Calculated properties

We ran hybrid DFT (HSE06) on Cu3KSe2 in No. 164 and found that its energy of formation is -0.60 eV/atom.
When BiNa3O9Ta2 in No. 164 is calculated with SCAN (remark: doubtful: it includes the strain energy of another functional's geometry), the energy of formation is -2.28 eV/atom.
We ran hybrid DFT (HSE06) on L12 Co3Pt and found that its energy of formation is -0.26 eV/atom.
When yttrium disilicide (YSi2) in No. 139 is calculated with DFT (LDA), the energy of formation is -0.31 eV/atom.
When Ca4ScSe6Y in No. 12 is calculated with DFT (LDA) (remark: doubtful: it includes the strain energy of another functional's geometry), the energy of formation is -1.97 eV/atom.
When AlIn2N2Sb in No. 156 is calculated with optB88-vdW (remark: doubtful: it includes the strain energy of another functional's geometry), the energy of formation is -0.18 eV/atom.
When As3HfHgLa in No. 11 is calculated with PET-OMat-S (machine-learned potential), the energy of formation is -0.78 eV/atom.
When AuGaSe3Zn in No. 8 is calculated with DFT (r2SCAN), the energy of formation is -0.52 eV/atom.
When N5Nb3RuTa in No. 156 is calculated with TM, the energy of formation is -0.82 eV/atom.
When Hf2NbSe8Sn in No. 156 is calculated with MS1 (remark: doubtful: it includes the strain energy of another functional's geometry), the energy of formation is -0.93 eV/atom.
When Ag2WS4 in I-42m is calculated with rVV10, the energy of formation is -0.38 eV/atom.
We ran BLYP on Ba2HgP2 in No. 139 and found that its energy of formation is -1.02 eV/atom.
When O8P2SrZr in No. 164 is calculated with DFT-PBEsol, the energy of formation is -2.91 eV/atom.
When Al3MnMo2 in No. 65 is calculated with MS1 (remark: not the ground state; doubtful: it includes the strain energy of another functional's geometry), the energy of formation is -0.13 eV/atom.
When Al5Cu4Ni in No. 123 is calculated with DFT (r2SCAN), the energy of formation is -0.30 eV/atom.
When AgYSn2 in P4/mmm is calculated with DFT-PBEsol, the energy of formation is -0.52 eV/atom.
We ran SOGGA on platinum monoboride (PtB) in No. 194 and found that its energy of formation is 0.00 eV/atom.
We ran hybrid DFT (HSE06) on Al2Cu2GaNiTi3 in No. 38 and found that its energy of formation is -0.41 eV/atom.
We ran DFT (r2SCAN) on C4Ti3W in No. 166 and found that its energy of formation is -0.81 eV/atom.
We ran TM on Sr2ZnTe2F2 in P-4m2 and found that its energy of formation is -2.35 eV/atom.
When AlGaNa2Se4 in No. 121 is calculated with SevenNet-l3i5 (machine-learned potential), the energy of formation is -0.95 eV/atom.
We ran rev-vdW-DF2 on B6C in No. 166 and found that its energy of formation is -0.06 eV/atom.
When HfLiPbRh in No. 216 is calculated with hybrid DFT (HSE06), the energy of formation is -0.66 eV/atom.
When Cl6GeNa2Pb in No. 146 is calculated with DFT (LDA), the energy of formation is -1.67 eV/atom.
When Ag2Cu5 in No. 139 is calculated with MACE-MPA-0 (machine-learned potential), the energy of formation is 0.05 eV/atom.
We ran WC on Pb2SSe in No. 115 and found that its energy of formation is -0.27 eV/atom.
We ran DFT-PBEsol on B3CNb2Ta2W4 in No. 8 and found that its energy of formation is -0.32 eV/atom.
When Au3Cu3In2Pd3Sn in No. 2 is calculated with DFT (LDA) (remark: doubtful: it includes the strain energy of another functional's geometry), the energy of formation is -0.25 eV/atom.
We ran DFT-PBEsol on Ba3MgO in No. 221 and found that its energy of formation is -1.06 eV/atom.
When AlAu2Cu9 in No. 164 is calculated with hybrid DFT (HSE06), the energy of formation is -0.09 eV/atom.
We ran PET-OMat-S (machine-learned potential) on IrMn2Rh3Ta2 in No. 69 and found that its energy of formation is -0.47 eV/atom.
We ran DFT-PBEsol on Ruddlesden–Popper LaNaO4Ti and found that its energy of formation is -3.04 eV/atom.